Al2GaCu3Se6 in #5, Fe_{Cu}, Wyckoff position 2a at (0, 0, 0), chemical potentials most favourable to the defect
functional: r²SCAN with HSE06 band edges
formation energy with the Fermi level at midgap: 0.65 eV

Mg2.625Sn0.375N2 in #206, configurationally random alloy
functional: r2SCAN meta-GGA
enthalpy of formation: -0.67 eV per atom

PdBaS2 in #63, Pd_{Ba}
functional: r²SCAN+rVV10 with HSE06 band edges
emission FWHM at 300 K for hole capture in charge state -2: 0.25 eV

Al8Mn4Tb in #139, (110) slab, top layer 2 Mn, then 2 Al
functional: r2SCAN meta-GGA
workfunction: 4.30 eV